{"compound": "Pb2CdO2ICl", "space_group": "Cm", "method": "DFT-HSE06", "computed band gap [eV]": 2.95}
{"compound": "RaPbF4", "space_group": "P4/nmm", "method": "DFT-HSE06", "computed band gap [eV]": 5.26}
{"compound": "SbCNS3F6", "space_group": "P-1", "method": "r2SCAN+rVV10", "computed band gap [eV]": 0.80}
{"compound": "AgBi2SnS5", "space_group": "Cmc2_1", "method": "DFT-HSE06", "computed band gap [eV]": 0.00}
{"compound": "Sr3Fe2IrO9", "space_group": "P-3m1", "method": "r2SCAN+U", "computed band gap [eV]": 0.63}
{"compound": "RbTbCdTe3", "space_group": "Cmcm", "method": "DFT-HSE06", "remark": "4f levels left out", "computed band gap [eV]": 2.16}
{"compound": "ZnMnSnSe4", "space_group": "Imma", "method": "DFT-HSE06", "computed band gap [eV]": 0.00}
{"compound": "KBeScSe3", "space_group": "Cmcm", "method": "DFT-HSE06", "computed band gap [eV]": 2.51}
{"compound": "Ba2FeInO6", "space_group": "Fm-3m", "method": "DFT-HSE06", "computed band gap [eV]": 0.00}
{"compound": "Bi2MnCrO6", "space_group": "P1", "method": "DFT-HSE06", "computed band gap [eV]": 2.05}
{"compound": "Eu2IBr3", "space_group": "P6_3mc", "method": "DFT-HSE06", "computed band gap [eV]": 3.15}
{"compound": "Sr2BiH", "space_group": "P4/nmm", "method": "DFT-HSE06", "computed band gap [eV]": 1.30}